ordered Hf$_{0.5}$Zr$_{0.5}$O$_{2}$ (space group Pc, No. 7), fluorine–lanthanum complex ($\mathrm{F_{O}}$–$\mathrm{La_{Hf}}$), polar orthorhombic phase, Hf and Zr in alternate (001) planes, charge -1, spin 1/2, on the O site with 1 Hf and 2 Zr at a mean 2.11 Å, about C1 symmetry, nucleus: O with 2 Zr at 2.14 to 2.15 Å and 2 Hf at 2.14 to 2.19 Å, 2.15 Å from the atom with the most spin / DD-PBE0 on HSE06 geometries / isotropic ¹⁷O HFCC: -3.13 MHz / ¹⁷O dipolar hyperfine coupling T (A∥ = a$_{iso}$ + 2T): -7.07 MHz / electric quadrupole interaction constant eQV_zz/h of O-17: -0.76 MHz / net unpaired spin inside the atomic Voronoi polyhedron: 0.086 electrons
beta-Ga2O3 (space group C2/m), N on O's site next to interstitial Li, charge +1, spin 1/2, on the O site with 3 Ga at a mean 1.87 Å, about C1 symmetry, nucleus: O with 3 Ga at 1.81 to 1.94 Å, 2.94 Å from the atom with the most spin / DD-PBE0 on HSE06 geometries / isotropic ¹⁷O HFCC: -4.88 MHz / ¹⁷O dipolar hyperfine coupling T (A∥ = a$_{iso}$ + 2T): -4.17 MHz / electric quadrupole interaction constant eQV_zz/h of O-17: 6.34 MHz / net unpaired spin inside the atomic Voronoi polyhedron: 0.023 electrons
o-hafnium dioxide (space group Pca2$_{1}$, No. 29), titanium–vacancy complex ($\mathrm{Ti_{Hf}}$–$\mathrm{V_{O}}$), charge -1, spin 1/2, on the O site with 4 Hf at a mean 2.18 Å, about C1 symmetry, nucleus: O with 1 Ti at 2.09 Å and 3 Hf at 2.15 to 2.27 Å, 2.09 Å from the atom with the most spin / DFT-HSE06 (remark: the electron may be partly the host's own) / isotropic ¹⁷O HFCC: 2.99 MHz / ¹⁷O dipolar hyperfine coupling T (A∥ = a$_{iso}$ + 2T): -1.59 MHz / net unpaired spin inside the atomic Voronoi polyhedron: 0.011 electrons / p-orbital spin population in the atom's PAW sphere: -0.003 electrons
monoclinic zirconium oxide, substitutional tungsten impurity at the zirconium site ($\mathrm{W_{Zr}}$), charge -1, spin 3/2, about C1 symmetry, nucleus: O with 3 Zr at 2.14 to 2.25 Å and 1 W at 2.15 Å, 2.15 Å from the atom with the most spin / DFT-HSE06 / isotropic ¹⁷O HFCC: 1.40 MHz / ¹⁷O dipolar hyperfine coupling T (A∥ = a$_{iso}$ + 2T): 1.26 MHz / electric quadrupole interaction constant eQV_zz/h of O-17: -1.71 MHz / quadrupolar asymmetry parameter η$_{Q}$: 0.31 / net unpaired spin inside the atomic Voronoi polyhedron: 0.077 electrons / s-orbital spin population in the atom's PAW sphere: -0.001 electrons